Relaxed structures from a DFT study of interstitial Li at the Si core of the basal 90° Shockley partial in SiC (P63mc)

They can include metastable forms and reference structures, such as a clean host or a free molecule. Learned potentials proposed many of the starting structures, and made any amorphous part.

The defect in the dipole's cell (C448LiSi448, charge +3), relaxed in r2SCAN:
897
Lattice="19.5304 -20.1947 -1.4829 17.7455 20.1947 1.5496 0 0 12.3107" pbc="T T T"
C 7.009 -2.98 -0.081
Si 5.333 -2.254 -0.096
C 19.119 -17.961 -0.005
Si 20.92 -17.339 -0.015
C 15.727 -15.372 0.015
C 20.993 -15.447 0.003
Si 17.496 -14.767 0.013
Si 22.787 -14.827 0.005
C 17.513 -12.886 0.025
C 22.818 -12.923 0.026
Si 15.748 -12.258 0.027
Si 21.048 -12.285 0.026
Si 26.391 -12.324 0.046
C 10.428 -10.414 0.027
C 15.738 -10.386 0.038
C 21.051 -10.391 0.04
C 26.396 -10.404 0.049
Si 13.964 -9.768 0.038
Si 19.272 -9.755 0.042
Si 24.613 -9.763 0.046
C 8.646 -7.952 0.006
Si 10.417 -7.353 0.039
Si 6.933 -4.852 -0.03
Si 28.137 -4.647 0.019
C 33.733 -2.804 0.035
C 28.074 -2.7 -0.035
Si 31.99 -2.184 0.033
C 13.939 -7.895 0.052
C 19.246 -7.861 0.056
C 24.602 -7.845 0.054
C 29.967 -7.829 0.054
Si 15.693 -7.252 0.059
Si 21.015 -7.235 0.057
Si 26.381 -7.209 0.054
C 10.409 -5.507 0.062
C 15.641 -5.371 0.079
C 20.961 -5.341 0.07
C 26.352 -5.287 0.056
C 31.79 -5.285 0.057
Si 12.135 -4.816 0.082
Si 17.386 -4.725 0.079
Si 22.726 -4.704 0.069
C 12.082 -2.932 0.128
C 17.275 -2.833 0.095
C 22.62 -2.802 0.079
Si 15.477 -2.217 0.112
Si 20.786 -2.191 0.085
Si 26.152 -2.121 0.05
C 15.258 -0.332 0.138
C 20.596 -0.305 0.094
C 25.753 -0.258 0.131
C 32.172 -0.228 0.076
Si 18.772 0.325 0.1
Si 24.004 0.363 0.112
Si 10.318 -2.407 0.156
Si 13.428 0.28 0.19
Li 30.246 -0.779 0.421
C 9.897 -0.574 0.453
C 8.31 -0.56 1.105
Si 7.889 -2.392 1.444
C 2.929 -0.317 1.431
C 28.42 -0.243 1.41
Si 4.763 0.292 1.377
C 4.943 2.182 1.44
Si 6.785 2.765 1.443
Si 18.282 -17.313 1.542
C 23.663 -15.472 1.54
C 18.347 -15.427 1.549
Si 20.129 -14.803 1.548
Si 7.765 -7.349 1.539
C 7.777 -5.495 1.523
C 4.434 -2.876 1.455
Si 2.713 -2.213 1.464
C 34.897 -0.28 1.547
Si 36.707 0.344 1.535
Si 28.188 3.011 1.543
C 6.825 4.674 1.497
Si 10.429 10.428 1.545
C 15.795 12.315 1.537
C 21.098 12.283 1.537
Si 17.583 12.933 1.534
Si 22.87 12.887 1.537
Si 12.231 12.979 1.544
C 17.638 14.829 1.517
C 22.906 14.763 1.516
Si 14.094 15.481 1.526
Si 19.434 15.452 1.51
C 19.549 17.351 1.483
Si 17.811 17.999 1.493
Si 14.86 -14.74 1.555
C 14.866 -12.871 1.565
C 20.158 -12.907 1.563
C 25.49 -12.95 1.578
Si 13.097 -12.256 1.564
Si 18.394 -12.269 1.567
Si 23.715 -12.302 1.57
C 13.088 -10.398 1.574
C 18.39 -10.385 1.58
C 23.722 -10.397 1.582
Si 11.312 -9.8 1.569
Si 16.615 -9.755 1.581
Si 21.939 -9.76 1.582
Si 27.288 -9.763 1.591
C 11.3 -7.943 1.578
C 16.585 -7.869 1.596
C 21.92 -7.855 1.594
C 27.286 -7.83 1.593
Si 13.051 -7.292 1.593
Si 18.347 -7.24 1.598
Si 23.695 -7.226 1.595
Si 29.069 -7.191 1.589
C 13.016 -5.421 1.617
C 18.29 -5.353 1.613
C 23.652 -5.321 1.605
C 29.058 -5.241 1.58
Si 9.54 -4.916 1.602
Si 14.748 -4.748 1.623
Si 20.045 -4.717 1.612
Si 25.426 -4.675 1.607
Si 30.865 -4.619 1.581
C 19.933 -2.822 1.623
C 25.339 -2.761 1.626
C 30.865 -2.614 1.563
Si 18.12 -2.201 1.633
Si 23.471 -2.171 1.627
Si 34.68 -2.176 1.569
Si 28.824 -2.135 1.577
C 17.927 -0.315 1.643
Si 21.419 0.337 1.644
Si 26.636 0.396 1.639
C 10.514 2.085 1.647
C 15.943 2.203 1.637
C 21.256 2.226 1.617
C 26.489 2.291 1.583
C 31.681 2.42 1.562
Si 12.307 2.769 1.642
Si 17.702 2.839 1.621
Si 22.987 2.877 1.61
Si 33.44 2.961 1.559
C 12.241 4.673 1.6
C 17.619 4.727 1.597
C 22.929 4.756 1.589
C 28.19 4.855 1.554
Si 8.632 5.282 1.562
Si 14.023 5.332 1.596
Si 19.38 5.367 1.59
Si 24.667 5.43 1.583
Si 29.956 5.47 1.563
C 8.638 7.216 1.555
C 13.994 7.242 1.574
C 19.342 7.258 1.573
C 24.648 7.294 1.572
C 29.957 7.328 1.572
Si 12.206 7.861 1.568
Si 17.559 7.882 1.571
Si 22.87 7.895 1.57
Si 28.182 7.93 1.57
C 12.206 9.78 1.552
C 17.55 9.774 1.556
C 22.857 9.764 1.559
Si 15.776 10.409 1.552
Si 21.088 10.397 1.554
Si 26.396 10.383 1.565
C 9.556 -3.087 1.666
C 14.65 -2.857 1.65
Si 12.865 -2.258 1.675
C 23.23 -0.288 1.661
Si 16.107 0.311 1.665
Si 31.574 0.596 1.731
C 12.579 -0.376 1.757
Si 10.706 0.186 1.891
Si 29.42 0.582 2.744
Si 7.495 0.206 2.752
C 5.62 -0.361 2.887
Si 6.933 -4.853 3.048
C 7.009 -2.98 2.997
Si 5.333 -2.254 2.982
Si 2.082 0.324 2.983
C 7.69 2.103 2.972
C 2.249 2.215 3.002
C 29.065 2.386 3.044
Si 4.067 2.826 2.989
Si 5.937 5.328 3.038
Si 22.069 15.422 3.047
C 16.892 17.367 3.038
C 19.12 -17.963 3.079
Si 20.921 -17.34 3.066
C 15.703 -15.409 3.089
C 20.993 -15.448 3.083
Si 17.482 -14.786 3.089
Si 22.787 -14.828 3.084
C 17.506 -12.898 3.102
C 22.818 -12.923 3.105
Si 15.746 -12.259 3.106
Si 21.048 -12.285 3.106
Si 26.391 -12.324 3.124
C 10.428 -10.415 3.104
C 15.738 -10.387 3.118
C 21.051 -10.391 3.119
C 26.396 -10.404 3.127
Si 13.964 -9.77 3.117
Si 19.272 -9.756 3.122
Si 24.614 -9.762 3.124
C 8.646 -7.952 3.083
C 13.939 -7.896 3.131
C 19.245 -7.861 3.135
C 24.603 -7.845 3.132
C 29.967 -7.827 3.128
Si 10.417 -7.353 3.116
Si 15.693 -7.253 3.137
Si 21.014 -7.236 3.136
Si 26.382 -7.209 3.134
C 10.409 -5.507 3.14
C 20.959 -5.343 3.148
C 26.357 -5.289 3.143
C 31.789 -5.285 3.103
Si 22.723 -4.707 3.148
Si 28.143 -4.644 3.141
C 33.717 -2.801 3.091
Si 31.958 -2.112 3.103
C 32.381 -0.244 3.147
Si 34.128 0.369 3.112
C 23.891 2.251 3.143
C 34.246 2.261 3.095
Si 9.549 2.69 3.139
Si 25.6 2.937 3.116
Si 30.813 3.025 3.096
C 9.532 4.625 3.118
C 14.939 4.712 3.14
C 20.281 4.736 3.131
C 25.566 4.802 3.107
C 30.831 4.865 3.107
Si 11.324 5.294 3.13
Si 16.711 5.355 3.132
Si 22.031 5.383 3.123
Si 27.309 5.467 3.094
C 11.313 7.22 3.108
C 16.673 7.254 3.113
C 21.999 7.265 3.11
C 27.3 7.321 3.105
Si 9.532 7.858 3.094
Si 14.885 7.874 3.11
Si 20.22 7.885 3.109
Si 25.523 7.914 3.107
C 9.535 9.784 3.083
C 14.881 9.777 3.094
C 20.208 9.767 3.095
C 25.512 9.77 3.103
Si 13.103 10.417 3.089
Si 18.438 10.405 3.092
Si 23.737 10.386 3.095
C 13.121 12.337 3.076
C 18.455 12.302 3.075
C 23.738 12.257 3.08
Si 14.918 12.945 3.074
Si 20.233 12.919 3.072
C 14.968 14.847 3.061
C 20.285 14.808 3.053
Si 16.778 15.466 3.055
C 15.641 -5.371 3.157
Si 12.135 -4.815 3.16
Si 17.386 -4.726 3.156
C 12.082 -2.932 3.205
C 17.276 -2.833 3.173
C 22.612 -2.809 3.162
C 28.082 -2.702 3.168
Si 10.318 -2.407 3.233
Si 15.478 -2.217 3.19
Si 20.782 -2.193 3.164
Si 26.199 -2.124 3.188
C 15.259 -0.332 3.215
C 20.578 -0.308 3.174
C 25.966 -0.235 3.246
Si 18.767 0.324 3.18
Si 24.088 0.371 3.186
C 13.25 2.172 3.193
C 18.611 2.215 3.162
Si 15.021 2.819 3.172
Si 20.356 2.854 3.151
Si 13.428 0.28 3.268
C 9.897 -0.574 3.531
C 8.309 -0.56 4.183
C 29.713 -0.223 4.423
C 4.435 -2.877 4.534
Si 7.889 -2.392 4.522
Si 2.714 -2.214 4.543
C 2.932 -0.318 4.511
Si 4.765 0.292 4.456
C 4.944 2.182 4.519
Si 6.785 2.765 4.521
Si 18.264 -17.322 4.617
C 23.663 -15.473 4.618
C 18.335 -15.435 4.627
Si 14.846 -14.759 4.627
Si 20.122 -14.807 4.625
C 14.86 -12.885 4.641
C 20.154 -12.911 4.641
Si 13.096 -12.259 4.642
Si 18.39 -12.275 4.644
Si 23.716 -12.301 4.648
Si 11.313 -9.801 4.646
Si 7.765 -7.349 4.616
C 7.777 -5.496 4.601
C 30.993 -2.763 4.64
Si 34.667 -2.18 4.638
Si 29.213 -2.082 4.598
Si 36.713 0.341 4.632
Si 31.487 0.399 4.619
C 31.613 2.292 4.621
Si 33.394 2.906 4.628
Si 28.195 3.016 4.591
C 6.825 4.674 4.575
C 28.197 4.858 4.621
Si 8.632 5.282 4.639
Si 24.672 5.421 4.645
Si 29.958 5.478 4.641
C 8.638 7.216 4.632
C 24.651 7.288 4.644
Si 12.206 7.862 4.645
Si 17.559 7.882 4.649
Si 22.872 7.893 4.646
Si 28.182 7.929 4.646
C 12.206 9.78 4.628
C 17.55 9.774 4.633
C 22.859 9.762 4.636
Si 10.429 10.429 4.62
Si 15.776 10.409 4.63
Si 21.089 10.397 4.631
Si 26.396 10.383 4.642
C 15.796 12.315 4.615
C 21.098 12.282 4.614
Si 17.583 12.932 4.612
Si 22.87 12.887 4.614
Si 12.231 12.982 4.604
C 17.639 14.827 4.595
C 22.906 14.762 4.593
Si 14.089 15.493 4.593
Si 19.434 15.452 4.588
C 19.551 17.351 4.562
Si 17.813 17.998 4.572
C 18.007 19.896 4.559
C 25.491 -12.95 4.656
C 13.088 -10.4 4.653
C 18.389 -10.39 4.658
C 23.723 -10.395 4.66
Si 16.614 -9.757 4.66
Si 21.94 -9.76 4.66
Si 27.289 -9.763 4.669
C 11.3 -7.944 4.655
C 16.585 -7.87 4.674
C 21.92 -7.855 4.672
C 27.29 -7.831 4.671
Si 13.051 -7.292 4.671
Si 18.347 -7.24 4.676
Si 23.695 -7.226 4.673
Si 29.075 -7.197 4.671
C 13.015 -5.421 4.695
C 18.289 -5.353 4.692
C 23.65 -5.322 4.685
C 29.087 -5.26 4.663
Si 9.54 -4.916 4.68
Si 14.747 -4.748 4.7
Si 20.045 -4.717 4.691
Si 25.422 -4.676 4.685
Si 30.918 -4.669 4.656
C 9.556 -3.088 4.744
C 14.649 -2.857 4.727
C 19.931 -2.822 4.704
C 25.322 -2.768 4.708
Si 18.119 -2.201 4.712
Si 23.468 -2.178 4.702
C 17.925 -0.316 4.723
C 23.243 -0.29 4.706
C 34.91 -0.284 4.657
Si 16.105 0.311 4.745
Si 21.419 0.339 4.702
C 10.514 2.085 4.725
C 15.943 2.204 4.715
C 21.261 2.227 4.689
C 26.459 2.378 4.666
Si 12.307 2.769 4.72
Si 17.701 2.84 4.698
Si 22.992 2.879 4.674
C 12.241 4.673 4.677
C 17.619 4.727 4.674
C 22.931 4.755 4.662
Si 14.023 5.332 4.673
Si 19.379 5.368 4.667
C 13.994 7.242 4.652
C 19.342 7.258 4.65
C 29.957 7.333 4.652
Si 12.864 -2.258 4.753
C 12.579 -0.376 4.834
Si 26.659 0.539 4.836
Si 10.706 0.186 4.968
Si 7.496 0.206 5.83
Si 28.812 0.556 5.843
C 5.62 -0.361 5.966
Si 20.914 -17.342 6.141
Si 6.933 -4.853 6.126
C 7.01 -2.981 6.075
Si 5.333 -2.254 6.06
Si 2.086 0.322 6.064
C 7.69 2.103 6.05
C 2.25 2.213 6.082
C 29.033 2.38 6.121
Si 4.067 2.825 6.068
Si 30.785 2.966 6.147
Si 5.937 5.328 6.116
C 13.118 12.342 6.148
Si 14.915 12.948 6.149
Si 20.233 12.918 6.15
C 20.285 14.808 6.131
C 14.963 14.851 6.135
Si 22.069 15.422 6.125
Si 16.775 15.467 6.131
C 16.886 17.367 6.114
C 19.108 -17.966 6.152
C 20.989 -15.45 6.16
C 15.692 -15.415 6.167
Si 17.475 -14.79 6.167
Si 22.785 -14.829 6.161
C 17.502 -12.902 6.18
C 22.817 -12.924 6.182
Si 15.741 -12.266 6.182
Si 21.046 -12.286 6.182
Si 26.391 -12.324 6.201
C 10.429 -10.417 6.181
C 15.736 -10.392 6.195
C 21.051 -10.392 6.196
C 26.397 -10.404 6.205
Si 13.963 -9.77 6.194
Si 19.272 -9.758 6.198
Si 24.617 -9.76 6.201
C 8.646 -7.954 6.161
C 13.938 -7.896 6.208
C 19.246 -7.862 6.212
C 24.609 -7.839 6.21
C 29.97 -7.835 6.208
Si 10.417 -7.354 6.194
Si 15.692 -7.253 6.215
Si 21.015 -7.235 6.213
Si 26.391 -7.2 6.211
C 10.409 -5.508 6.217
C 15.64 -5.372 6.235
C 20.961 -5.341 6.226
C 26.372 -5.269 6.216
C 31.801 -5.311 6.198
Si 12.135 -4.816 6.238
Si 17.385 -4.726 6.234
Si 22.724 -4.705 6.226
Si 28.165 -4.611 6.188
C 22.615 -2.803 6.242
C 33.718 -2.8 6.18
C 28.153 -2.616 6.158
Si 20.782 -2.192 6.243
Si 31.951 -2.16 6.18
Si 26.209 -2.123 6.232
C 20.593 -0.305 6.248
C 32.207 -0.26 6.187
Si 34.054 0.365 6.179
C 18.612 2.216 6.238
C 34.211 2.249 6.173
C 23.879 2.258 6.222
Si 9.55 2.69 6.217
Si 15.021 2.82 6.25
Si 20.358 2.854 6.225
Si 25.577 2.976 6.182
C 9.533 4.625 6.196
C 14.939 4.712 6.217
C 20.282 4.736 6.207
C 25.559 4.821 6.193
C 30.821 4.825 6.173
Si 11.324 5.294 6.207
Si 16.711 5.356 6.21
Si 22.032 5.385 6.198
Si 27.313 5.459 6.168
C 11.314 7.22 6.186
C 16.673 7.255 6.191
C 22 7.265 6.187
C 27.302 7.315 6.183
Si 9.533 7.858 6.171
Si 14.885 7.874 6.188
Si 20.22 7.885 6.186
Si 25.524 7.911 6.182
C 9.536 9.784 6.16
C 14.88 9.778 6.171
C 20.208 9.767 6.173
C 25.513 9.767 6.18
Si 13.103 10.419 6.164
Si 18.438 10.405 6.169
Si 23.738 10.385 6.173
C 18.455 12.302 6.153
C 23.738 12.256 6.158
C 12.082 -2.932 6.283
C 17.273 -2.833 6.25
Si 10.318 -2.407 6.311
Si 15.476 -2.217 6.267
C 15.257 -0.332 6.293
C 25.817 -0.249 6.3
Si 13.427 0.28 6.345
Si 18.77 0.325 6.255
Si 24.007 0.374 6.253
C 13.249 2.172 6.27
C 9.897 -0.574 6.609
C 8.31 -0.56 7.26
Si 4.765 0.291 7.535
C 4.434 -2.877 7.612
Si 7.889 -2.392 7.6
Si 2.713 -2.214 7.621
C 2.933 -0.319 7.592
C 29.342 -0.196 7.569
C 4.944 2.182 7.597
Si 6.786 2.765 7.599
C 19.549 17.349 7.639
Si 17.811 17.997 7.649
C 18.018 19.893 7.645
Si 18.26 -17.322 7.691
C 23.662 -15.474 7.695
C 18.332 -15.436 7.703
Si 14.844 -14.763 7.709
Si 20.121 -14.808 7.701
C 25.49 -12.95 7.733
C 14.857 -12.889 7.719
C 20.153 -12.912 7.718
Si 13.094 -12.261 7.718
Si 18.389 -12.276 7.721
Si 23.715 -12.301 7.725
C 13.088 -10.402 7.728
C 18.388 -10.39 7.734
C 23.723 -10.395 7.736
Si 11.312 -9.802 7.724
Si 16.614 -9.758 7.736
Si 21.941 -9.759 7.737
Si 27.289 -9.763 7.746
C 11.3 -7.944 7.733
C 21.923 -7.853 7.749
C 27.291 -7.83 7.748
Si 7.765 -7.35 7.694
Si 13.05 -7.293 7.748
Si 29.074 -7.195 7.742
C 7.777 -5.496 7.678
C 29.081 -5.249 7.731
Si 30.907 -4.667 7.732
C 30.959 -2.738 7.719
Si 34.664 -2.183 7.714
Si 29.145 -2.105 7.688
C 34.873 -0.286 7.712
Si 36.694 0.339 7.697
Si 31.421 0.444 7.686
C 31.578 2.3 7.705
C 26.451 2.358 7.741
Si 33.38 2.905 7.707
Si 28.192 2.995 7.669
C 6.825 4.673 7.653
C 22.929 4.761 7.74
C 28.189 4.836 7.708
Si 8.632 5.282 7.717
Si 19.38 5.368 7.744
Si 24.664 5.438 7.726
Si 29.955 5.457 7.712
C 8.639 7.216 7.71
C 13.995 7.241 7.73
C 19.343 7.258 7.728
C 24.647 7.298 7.723
C 29.956 7.317 7.728
Si 12.207 7.861 7.723
Si 17.559 7.882 7.727
Si 22.869 7.897 7.723
Si 28.183 7.927 7.722
C 12.208 9.78 7.706
C 17.55 9.774 7.711
C 22.857 9.764 7.713
Si 10.43 10.426 7.699
Si 15.775 10.41 7.707
Si 21.088 10.398 7.709
Si 26.396 10.381 7.719
C 15.794 12.316 7.691
C 21.098 12.283 7.692
Si 17.582 12.933 7.689
Si 22.87 12.887 7.692
Si 12.237 12.97 7.691
C 17.637 14.828 7.673
C 22.906 14.762 7.671
Si 14.093 15.486 7.674
Si 19.433 15.452 7.665
C 16.585 -7.871 7.751
Si 18.346 -7.241 7.753
Si 23.699 -7.223 7.75
C 13.015 -5.422 7.772
C 18.288 -5.354 7.769
C 23.657 -5.317 7.76
Si 9.54 -4.917 7.758
Si 14.747 -4.748 7.778
Si 20.043 -4.717 7.767
Si 25.434 -4.671 7.76
C 9.556 -3.088 7.822
C 14.649 -2.857 7.806
C 19.927 -2.822 7.778
C 25.353 -2.756 7.779
Si 12.864 -2.258 7.831
Si 18.116 -2.201 7.788
Si 23.476 -2.176 7.78
C 17.924 -0.315 7.797
C 23.236 -0.284 7.804
Si 16.105 0.311 7.82
Si 21.408 0.341 7.792
Si 26.406 0.557 7.801
C 10.514 2.085 7.803
C 15.943 2.204 7.792
C 21.257 2.229 7.768
Si 12.307 2.769 7.798
Si 17.702 2.84 7.775
Si 22.982 2.889 7.753
C 12.241 4.673 7.755
C 17.62 4.728 7.751
Si 14.023 5.332 7.751
C 12.579 -0.376 7.912
Si 10.706 0.186 8.046
Si 7.497 0.205 8.908
C 5.622 -0.362 9.043
Si 5.333 -2.254 9.137
Si 2.078 0.323 9.139
C 7.691 2.103 9.128
Si 4.066 2.825 9.144
C 19.108 -17.964 9.226
Si 20.915 -17.342 9.217
C 15.696 -15.413 9.247
C 20.99 -15.45 9.235
Si 17.478 -14.788 9.246
Si 22.785 -14.829 9.237
C 8.646 -7.953 9.239
Si 6.933 -4.853 9.203
C 7.01 -2.981 9.152
C 28.158 -2.655 9.249
C 32.19 -0.253 9.233
Si 34.037 0.367 9.237
Si 29.06 0.567 9.186
C 2.246 2.213 9.156
C 34.205 2.25 9.245
C 28.995 2.367 9.244
Si 5.937 5.327 9.193
Si 27.307 5.472 9.247
Si 9.533 7.857 9.249
C 9.536 9.782 9.238
C 14.882 9.776 9.249
Si 13.105 10.414 9.244
Si 18.437 10.405 9.247
C 13.122 12.332 9.231
C 18.454 12.302 9.231
C 23.738 12.257 9.235
Si 14.917 12.946 9.229
Si 20.233 12.919 9.228
C 14.966 14.849 9.216
C 20.284 14.808 9.209
Si 22.069 15.421 9.202
Si 16.775 15.467 9.21
C 16.884 17.368 9.193
C 17.503 -12.9 9.258
C 22.817 -12.924 9.258
Si 15.742 -12.263 9.26
Si 21.047 -12.286 9.259
Si 26.391 -12.324 9.279
C 10.428 -10.416 9.259
C 15.736 -10.39 9.271
C 21.051 -10.391 9.272
C 26.397 -10.404 9.282
Si 13.963 -9.771 9.271
Si 19.272 -9.756 9.274
Si 24.616 -9.761 9.278
C 13.938 -7.896 9.285
C 19.246 -7.861 9.288
C 24.608 -7.841 9.287
C 29.969 -7.834 9.283
Si 10.417 -7.354 9.271
Si 15.692 -7.253 9.292
Si 21.015 -7.236 9.29
Si 26.389 -7.205 9.288
C 10.409 -5.507 9.295
C 15.64 -5.372 9.312
C 20.959 -5.342 9.302
C 26.372 -5.278 9.292
C 31.799 -5.311 9.272
Si 12.135 -4.816 9.315
Si 17.385 -4.725 9.312
Si 22.722 -4.707 9.301
Si 28.167 -4.633 9.271
C 17.275 -2.833 9.329
C 22.607 -2.807 9.309
C 33.712 -2.8 9.257
Si 15.477 -2.216 9.345
Si 20.777 -2.193 9.316
Si 31.946 -2.158 9.25
Si 26.248 -2.136 9.311
C 20.575 -0.306 9.324
Si 18.763 0.325 9.333
Si 24.02 0.401 9.336
C 13.25 2.172 9.348
C 18.611 2.216 9.316
C 23.876 2.269 9.297
Si 9.55 2.69 9.295
Si 15.022 2.82 9.328
Si 20.356 2.856 9.305
Si 25.566 2.992 9.297
Si 30.791 2.971 9.255
C 9.533 4.625 9.273
C 14.94 4.712 9.295
C 20.282 4.738 9.286
C 25.555 4.833 9.262
C 30.809 4.82 9.258
Si 11.325 5.294 9.285
Si 16.711 5.355 9.287
Si 22.032 5.386 9.279
C 11.314 7.22 9.264
C 16.674 7.254 9.268
C 22.001 7.266 9.265
C 27.301 7.322 9.258
Si 14.886 7.873 9.266
Si 20.22 7.886 9.264
Si 25.522 7.914 9.262
C 20.208 9.768 9.25
C 25.512 9.769 9.259
Si 23.737 10.386 9.251
C 12.082 -2.932 9.36
Si 10.318 -2.407 9.389
C 15.259 -0.332 9.371
C 26.027 -0.227 9.381
Si 13.428 0.28 9.423
C 9.897 -0.574 9.686
C 8.31 -0.56 10.338
Si 4.765 0.292 10.61
C 4.434 -2.876 10.688
Si 7.889 -2.392 10.677
Si 2.713 -2.213 10.697
C 2.932 -0.318 10.665
C 29.631 -0.237 10.733
C 4.944 2.182 10.673
Si 6.785 2.765 10.676
C 6.825 4.673 10.73
C 22.906 14.762 10.749
Si 19.433 15.453 10.744
C 19.547 17.351 10.717
Si 17.807 17.998 10.726
C 17.997 19.895 10.717
Si 18.273 -17.318 10.769
C 23.663 -15.473 10.772
C 18.341 -15.43 10.781
Si 14.85 -14.752 10.789
Si 20.126 -14.805 10.778
C 14.861 -12.88 10.797
C 20.157 -12.909 10.795
C 25.49 -12.95 10.811
Si 13.096 -12.257 10.797
Si 18.393 -12.269 10.797
Si 23.715 -12.302 10.802
C 13.088 -10.399 10.807
C 18.39 -10.386 10.81
C 23.722 -10.396 10.813
Si 11.312 -9.8 10.802
Si 16.615 -9.755 10.812
Si 21.94 -9.76 10.814
Si 27.288 -9.764 10.824
C 11.299 -7.943 10.811
C 16.585 -7.87 10.828
C 21.92 -7.855 10.826
C 27.289 -7.833 10.826
Si 7.765 -7.349 10.772
Si 13.051 -7.292 10.826
Si 18.347 -7.24 10.83
Si 23.695 -7.226 10.827
Si 29.075 -7.202 10.82
C 7.777 -5.495 10.756
C 13.016 -5.421 10.85
C 18.29 -5.353 10.846
C 23.65 -5.322 10.835
C 29.085 -5.265 10.809
Si 9.54 -4.916 10.835
Si 20.045 -4.717 10.845
Si 25.422 -4.679 10.829
Si 30.914 -4.681 10.812
C 25.322 -2.768 10.822
C 30.985 -2.764 10.806
Si 23.466 -2.177 10.841
Si 34.661 -2.179 10.789
Si 29.172 -2.148 10.762
C 34.84 -0.28 10.79
Si 36.682 0.343 10.774
Si 31.453 0.425 10.788
C 21.257 2.229 10.845
C 31.597 2.29 10.788
C 26.414 2.423 10.827
Si 22.984 2.885 10.848
Si 33.388 2.906 10.79
Si 28.155 3.054 10.793
C 12.241 4.673 10.833
C 17.62 4.727 10.83
C 22.93 4.759 10.82
C 28.186 4.877 10.785
Si 8.632 5.282 10.794
Si 14.023 5.332 10.829
Si 19.38 5.368 10.823
Si 24.669 5.428 10.817
Si 29.955 5.472 10.8
C 8.639 7.216 10.788
C 13.995 7.241 10.807
C 19.343 7.258 10.806
C 24.651 7.292 10.804
C 29.958 7.327 10.806
Si 12.207 7.861 10.801
Si 17.559 7.882 10.805
Si 22.871 7.894 10.803
Si 28.182 7.928 10.802
C 12.208 9.78 10.785
C 17.55 9.774 10.789
C 22.858 9.763 10.792
Si 10.429 10.425 10.775
Si 15.775 10.409 10.785
Si 21.088 10.397 10.787
Si 26.396 10.382 10.798
C 15.794 12.316 10.771
C 21.098 12.283 10.77
Si 17.582 12.933 10.768
Si 22.87 12.887 10.77
Si 12.236 12.968 10.766
C 17.636 14.829 10.752
Si 14.091 15.485 10.752
Si 14.747 -4.748 10.856
C 9.556 -3.088 10.899
C 14.65 -2.857 10.883
C 19.931 -2.821 10.858
Si 12.865 -2.258 10.908
Si 18.119 -2.201 10.867
C 17.926 -0.315 10.878
C 23.234 -0.287 10.857
Si 16.106 0.311 10.9
Si 21.409 0.341 10.855
C 10.514 2.085 10.881
C 15.943 2.204 10.87
Si 12.307 2.769 10.875
Si 17.702 2.84 10.854
C 12.58 -0.376 10.99
Si 26.545 0.586 11
Si 10.707 0.186 11.124
Si 7.496 0.206 11.985
Si 28.592 0.632 12.029
C 5.62 -0.361 12.12
Si 2.081 0.324 12.211
C 7.69 2.103 12.205
C 2.248 2.214 12.232
Si 4.066 2.825 12.22
Si 34.042 0.379 12.346
C 34.223 2.26 12.327
C 29.028 2.398 12.299
Si 30.796 2.973 12.33
C 30.82 4.831 12.332
Si 5.937 5.328 12.271
Si 27.304 5.471 12.339
C 11.314 7.22 12.342
C 16.673 7.255 12.346
C 22.001 7.265 12.344
C 27.3 7.323 12.34
Si 9.533 7.857 12.327
Si 14.885 7.874 12.343
Si 20.22 7.885 12.342
Si 25.522 7.914 12.343
C 9.536 9.784 12.316
C 14.88 9.778 12.327
C 20.208 9.767 12.328
C 25.511 9.77 12.337
Si 13.102 10.418 12.324
Si 18.438 10.405 12.325
Si 23.737 10.386 12.329
C 13.117 12.342 12.314
C 18.455 12.302 12.308
C 23.738 12.257 12.313
Si 14.916 12.946 12.308
Si 20.233 12.919 12.305
C 20.285 14.808 12.286
C 14.962 14.85 12.295
Si 22.069 15.422 12.28
Si 16.773 15.468 12.288
C 16.88 17.372 12.271
C 13.25 2.172 12.426
C 18.612 2.216 12.394
C 23.871 2.254 12.385
Si 9.55 2.69 12.373
Si 15.021 2.82 12.405
Si 20.358 2.853 12.386
Si 25.573 2.963 12.388
C 9.532 4.625 12.351
C 14.94 4.712 12.373
C 20.282 4.736 12.364
C 25.556 4.818 12.362
Si 11.324 5.294 12.363
Si 16.711 5.356 12.365
Si 22.032 5.384 12.36
C 18.006 19.895 13.784
